Calculated properties

With rev-vdW-DF2, we obtain for CH3 adsorbed on Mo(110) precovered with 12.5 CO per nm² (1.12 nm² cell) a minimum bond length from adsorbed-species carbon to surface molybdenum of 2.29 Å, a minimum bond length from adsorbed-species hydrogen to surface molybdenum of 2.13 Å and a maximum C-H bond length within the adsorbate of 1.13 Å.